compound; system; method; remark; C_Q (e²qQ/h) of ¹⁷O [MHz]; asymmetry parameter of the nuclear quadrupole interaction
amorphous InGaZnO4; "O atom (bonded to 1 In, 1 Ga and 2 Zn; 3.27 Å from the defect) at interstitial H (charge -1; as H on metal; nearest metals Zn at 1.6 Å, Ga at 1.9 Å, Zn at 2.7 Å, Zn at 3.0 Å and Zn at 3.6 Å)"; r²SCAN; "such values missed their lab check; a learned potential made the glass; usually not the lowest form at this charge"; -2.88; 0.77